Calculated properties

compound  symmetry  system  theory  E_surf [J/m2]
Pt1 Zn1(2 1 0) surface  Pm-3m  -  DFT-r2SCAN  1.53
Ac1 O1(3 1 1) surface  Fm-3m  -  DFT-PBE  0.61
CaThAsI3  P21/m  (001) surface  r2SCAN+rVV10  0.11
Hg5 In5 Sb6 Te4(0 0 1) surface  P-4m2  -  DFT-PBE  0.13